Computed values

With r2SCAN+rVV10, we obtain for ScSeI (P3m1, No. 156) a crystallographic density Dx of 4.69 g/cc and a cohesive energy of the solid of 4.49 eV/atom.